Q: What does revPBE give for tetragonal NaAs [P4/mmm] (using the NaSb cell parameters)?
A: The average DOS within approximately ±0.2 eV of the Fermi level is 0.515 states/eV per atom and the average vF is 7.326 10⁵ m/s.